| formula | symmetry | system | functional | remark | result |
|---|---|---|---|---|---|
| aqueous equilibrium [TeO(OH)2(H2O)] + Cl⁻ + H2O + H⁺ ⇌ [TeCl(OH)3(H2O)2] | - | - | r2SCAN-D4/SMD//B3LYP-D4 with no outer waters and a literature proton hydration energy | not checked against measurements, and ωB97M-V/SMD's mean absolute error on binding constants is 8.1 log units | logarithmic equilibrium constant log K at 25 °C 9.3 |
| an isolated pair of neutral P and Ru atoms | - | lowest electronic state found | scalar-relativistic r2SCAN | - | HOMO energy at 0.2 Å -5.36 eV; HOMO energy at 0.25 Å -5.59 eV; HOMO energy at 0.3 Å -5.67 eV; HOMO energy at 0.35 Å -4.36 eV; HOMO energy at 0.4 Å -4.90 eV; HOMO energy at 0.45 Å -4.90 eV |
| wz-GaN with a cation-site Sc concentration of 33.3% | - | (0001) growth plane, +3% biaxial strain, one quasi-random Ga32Sc16N48 simulation cell, free of domain walls | DFT (LDA) | not checked against measurements | piezoelectric stress coefficient e33 3.03 C/m²; piezoelectric stress coefficient e31 -0.46 C/m²; piezoelectric stress coefficient e15 -0.13 C/m²; thin-film piezoelectric stress constant e31,f (clamped) -2.59 C/m² |
| a-In–Ga–Zn–O with cation ratio In:Ga:Zn = 2:1:3 | - | O atom (bonded to 2 In and 1 Ga; 3.94 Å from the defect) at interstitial H (charge -1; as a hydroxyl; nearest metals Zn at 2.4 Å, Ga at 2.5 Å, In at 2.7 Å, In at 2.7 Å and In at 2.7 Å) | LAK on r2SCAN geometries | such values missed their lab check; a learned potential made the glass; metals trap two of the electrons, and in HSE06 such forms are almost never as stable as charge +1; includes a lasting rearrangement of the glass | ¹⁷O quadrupole coupling constant (C_Q) 4.42 MHz |
| a-In–Ga–Zn–O with cation ratio In:Ga:Zn = 2:1:2 | - | O atom (bonded to 1 In, 1 Ga and 1 Zn; 2.68 Å from the defect) at an O vacancy holding one H (charge +1; as H on metal; the missing O was bonded to 3 In and 1 Zn; nearest metals Zn at 1.8 Å, In at 2.2 Å, In at 2.4 Å, In at 2.6 Å and In at 3.2 Å) | DFT (r2SCAN) | such values missed their lab check; a learned potential made the glass | ¹⁷O quadrupole coupling constant (C_Q) 4.99 MHz; electric field gradient asymmetry parameter 0.37 |
| a-In–Ga–Zn–O with cation ratio In:Ga:Zn = 4:1:1 | - | O atom (bonded to 2 In, 1 Ga and 1 Zn; 2.83 Å from the defect) at interstitial H (charge -1; as a hydroxyl; nearest metals Zn at 2.3 Å, In at 2.5 Å, In at 2.6 Å, In at 2.6 Å and In at 2.8 Å) | HSE06 on r2SCAN geometries | such values missed their lab check; a learned potential made the glass; it may ionize in a larger cell; metals trap two of the electrons, and in HSE06 such forms are almost never as stable as charge +1 | ¹⁷O quadrupole coupling constant (C_Q) -2.64 MHz |
| α-alumina | R-3c | Ni_Al, most stable configuration of each charge state | hybrid DFT (HSE06) | not checked against measurements | ΔV_rel (q = -1, E_F = E_V) 4.7 Å3; relaxation volume (charge state -1, electron reservoir at the CBM) -3.5 Å3 |
| reaction in which water breaks the Si-H bond of aqueous SiH2F-H | - | neat H₂O, associative path, 3 added explicit H₂O | ωB97M-V/C-PCM//B3LYP-D4 | this method missed its lab check | free energy of activation ΔG_act (25 °C, max. rise from reactants or any prior minimum) 78.8 kJ mol⁻¹; log₁₀(k_TST/s⁻¹) per bond (pure H₂O, 25 °C) -1.0 |